DFT-HSE06 predicts that Mg3BiSb (P3m1) has a theoretical band gap of 0.42 eV.
PBEsol+U+V predicts that NiSb2O4 (P42/mbc) (element: Ni) has an average Hubbard interaction ⟨U⟩ by the linear-response (LR) method of 8.08 eV, an average intersite interaction V with the ligands from linear-response theory of 0.92 eV and a PBEsol+U+V d-orbital weight at the VBM of 4 %.
DFT-r2SCAN predicts that BaLu2O4 (Pnma) has a ΔHf of -3.56 eV/atom.
r2SCAN+U+rVV10, without spin-orbit coupling, at 300 K gives ordered Na0.5Li0.5NiIO6 (P2, monoclinic) an electron density-of-states effective mass of 5.55 m_0 and a density of states effective mass of holes mdh of 6.42 m_0.
DFT-r2SCAN predicts that HoNiAl (P-62m, hexagonal) has a ρ of 7.87 g/cm3, an energy above the lowest-energy combination of other phases of 9 meV per atom and a DOS at the Fermi level of 0.75 per eV per atom.
RPBE predicts that the (0001) facet of hexagonal iron monostannide has a COOH adsorption energy (RPBE) of -0.53 eV, a HCOO adsorption energy (RPBE) of -1.09 eV and a RPBE adsorption energy difference (COOH minus HCOO) of 0.553 eV.
DFT-r2SCAN gives a neutral S-site vacancy in AgPtAsS2 (Cmc2_1, orthorhombic) (S-rich chemical potentials) an E_form of 1.56 eV.
HSE06 with spin-orbit coupling where it matters, at 300 K gives AgSbSe (Pnma, orthorhombic) a m*_DOS,h (HSE06) of 0.29 m_0.
DFT-HSE06 predicts that Sr4Ta2O9 (P-3c1, trigonal) has a theoretical band gap of 5.82 eV. When Sr4Ta2O9 (cubic) is measured, the band gap is 4.81 eV (powder).
DFT-r2SCAN gives Ac4InTe3 (Cmmm, orthorhombic) an atomic volume of 38.9 Å³/atom.
r2SCAN+U+rVV10 gives NiPt3O6 (Cmmm, orthorhombic) a theoretical band gap of 0.48 eV.
r2SCAN+rVV10 predicts that LaRuSi3 (I4mm, tetragonal) has a modulus of elasticity in shear of 67 GPa and a Young modulus of 171 GPa.